Q: What does WC give for CoPd (space group P4/mmm)?
A: The volume is 12.8 Å³ per atom.